Simulation summary

Compound	Symmetry	Functional	Main component Vzz of the EFG tensor at Ca [×10²¹ V/m²]	Asymmetry parameter η of the Ca EFG tensor	Magnitude of e²qQ/h at the Ca site [MHz]	Highest nuclear quadrupole resonance frequency of calcium [MHz]	Main component Vzz of the EFG tensor at Mg [×10²¹ V/m²]	Asymmetry parameter η of the Mg EFG tensor
trigonal Ga2Ag2MgCa	P-3m1, no. 164	DFT (r2SCAN)	-0.95	0.00	0.936	0.201	0.54	0.00